[r2SCAN+D3(BJ)] arsenic monoselenide (No. 14), +2% uniaxial deformation along [010], cell otherwise fixed: effective mass of electrons = 0.62 m₀
[LDA+SOC] CS14 (R-3m): effective mass of electrons = 0.62 m₀
[DFT-PBEsol] Ga4O8Ti (No. 12): effective mass of electrons = 0.77 m₀
[DFT-PBEsol] Cd2Be4Se3Te3 (P3m1): effective mass of electrons = 0.16 m₀